Simulation summary

formula & symmetry & system & theory & remark & result & experiment \\
\hline
tetragonal Mo$_{3}$Au$_{2}$Si$_{4}$ & I4/mmm & (001) face & r2SCAN meta-GGA & - & electron work function 4.9 eV & - \\
cubic mercury selenide & Pa$\bar{3}$ & - & r2SCAN+rVV10 & - & crystallographic density D$_{x}$ 8.92 g/cm3; decomposition energy ΔE$_{d}$ (compound minus competing phases) 67 meV per atom; cohesion energy 1.89 eV atom⁻¹; N(E$_{F}$) 0.02 per eV per atom & HgSe (F-43m): cohesive energy = 1.82 eV per atom (298 K); HgSe (sphalerite, F-43m): density = 8.25 g/cm³ \\
Ru5Rh7 & R-3m & - & r2SCAN meta-GGA & - & volume 14 Å³ per atom & - \\
rhombohedral Ca$_{5}$Cu$_{2}$Ga$_{2}$As$_{4}$S$_{2}$ & R$\bar{3}$m & - & r2SCAN+rVV10 & - & magnetic moment per atom 0.0 μ_B/atom & - \\
monoclinic BiAl40N39 (bismuth aluminum nitride) & Cm, #8 & - & r2SCAN meta-GGA & - & crystallographic density D$_{x}$ 3.55 g/cm3; decomposition energy ΔE$_{d}$ (compound minus competing phases) 94 meV per atom; cohesion energy 5.66 eV atom⁻¹ & - \\
monoclinic KCa$_{2}$Ta$_{3}$O$_{10}$ & P2$_{1}$ & - & r2SCAN meta-GGA & - & volume 13 Å³ per atom & - \\
MgAl4SiAs6 & I-42d & (110) surface & r2SCAN meta-GGA & - & surface energy σ 0.8 J/m^2 & - \\
rhombohedral Rb$_{2}$Ba$_{2}$Ca$_{3}$H$_{12}$ & R$\bar{3}$ & - & r2SCAN meta-GGA & - & G-modulus 19 GPa; modulus of elasticity 46 GPa & - \\
monoclinic CsLa$_{5}$Ge$_{2}$Te$_{4}$ & P2$_{1}$/m & - & r2SCAN meta-GGA & - & magnetic moment per atom 0.0 μ_B/atom & - \\
trigonal Gd$_{6}$O(CO$_{3}$)$_{6}$(OH)$_{4}$ & P3 & - & r2SCAN meta-GGA & the magnetic order is undecided & magnetic moment per atom 0.4 μ_B/atom & - \\
LiFe7Co16Sn7P & I4mm & - & r2SCAN meta-GGA & - & magnetic moment per atom 1.3 μ_B/atom & - \\
Ti2TaN3 & P63/mmc & - & r2SCAN meta-GGA & - & incompressibility 316 GPa & - \\
tetragonal Mg$_{2}$SnSiAs$_{4}$ & I$\bar{4}$ & - & r2SCAN meta-GGA & - & r2SCAN-calculated ε$_{inf}$ 9.17 & - \\
tetragonal Ta$_{7}$HgTeSe & P4/nmm & - & r2SCAN+rVV10 & - & magnetic moment per atom 0.0 μ_B/atom & - \\
tetragonal TlAg$_{3}$Zn$_{8}$Al$_{4}$Te$_{16}$ & P$\bar{4}$m2 & - & HSEsol & - & volume 30 Å³ per atom & - \\
tetragonal CaNd$_{2}$Os$_{3}$Si$_{9}$ & I4mm & - & r2SCAN meta-GGA & - & G-modulus 59 GPa; modulus of elasticity 152 GPa & - \\
cubic Ti$_{13}$Nb$_{3}$N$_{16}$ & Pm$\bar{3}$m & - & r2SCAN meta-GGA & - & incompressibility 303 GPa & - \\
Na7Mg8CdOF23 & Pm & (010) surface, another cut & r2SCAN meta-GGA & - & surface energy σ 0.7 J/m^2 & - \\
orthorhombic Pb$_{2}$OIF & Cmme & (011) face, atoms: as cut, against: water & band alignment in G0W0 (on r2SCAN's bands) & - & IP (G0W0) 6.48 eV; E$_{vac}$ − E$_{CBM}$ (G_0W_0) 2.98 eV; G0W0 driving force for photocatalytic hydrogen evolution at pH 7 1.05 eV; depth of the G₀W₀ valence band maximum below the water oxidation level at pH 7 1.23 eV; lower of the HER and OER driving forces at pH 7 (G0W0) 1.05 eV & - \\
Zn2SbN3 & Cc & - & r2SCAN+rVV10 & - & ΔH$_{f}$ 0.0 eV atom⁻¹ & - \\
molybdenum trioxide-II & - & - & optB86b-vdW & - & magnetic moment per atom 0.0 μ_B/atom & - \\
triclinic Bi$_{15}$CuTi$_{15}$MoO$_{56}$ & P1 & - & HSE06 hybrid DFT & - & calculated band-gap energy 1.7 eV & - \\
monoclinic Zr$_{4}$W$_{3}$Re$_{5}$ & Pm & (11$\bar{1}$) face & r2SCAN meta-GGA & - & surface energy σ 3.0 J/m^2 & - \\
tetragonal SrZrVGeO & P4/nmm & - & r2SCAN meta-GGA & - & crystallographic density D$_{x}$ 6.16 g/cm3; decomposition energy ΔE$_{d}$ (compound minus competing phases) 144 meV per atom; cohesion energy 5.27 eV atom⁻¹; N(E$_{F}$) 0.64 per eV per atom & - \\